First-principles data

When PtAu5 [Cmmm] ((100) in-plane biaxial strain of -1.2%) is calculated with EAM (force field), the strain energy is 2.270 meV per atom and the mean in-plane normal stress in the tension-positive convention is -1.276 GPa.
We ran r²SCAN on LiScPb2O6 [R3] (uniaxially strained by +1.6% along [11-20]) and found that its average volume per atom is 12.6 Å3/atom.
When ZnRhIn2 [P4/mmm] is calculated with r²SCAN, the density of states within about 0.2 eV of the Fermi energy is 0.327 states/eV per atom, the average Fermi velocity is 7.249 10⁵ m/s, the Drude plasma energy ħω_p averaged over directions is 5.687 eV, the in-plane Drude plasma frequency is 5.966 eV, the c-axis unscreened plasma energy is 5.083 eV and the direction-averaged resistivity scaling figure of merit (ρ_0λ) is 13.35 10⁻¹⁶ Ω m².
We ran PBEsol on TaCoSi [F-43m] (remark: doubtful) and found that its directionally averaged hole effective mass (harmonic mean) is 0.678 m_e.